formula; case; theory; remark; Et − Ev (+1/0), a-Si3N4 [eV]
N dangling bond (backed by two Si) near the interface of SiO2 on Si3N4 (model 2); 1.2 Å from interface 2 on the amorphous Si3N4 side; r2SCAN meta-GGA; "one site in one model; one charge is only metastable; the glass itself may hold the carrier; the same calculation in HSE06 missed its lab check"; -0.63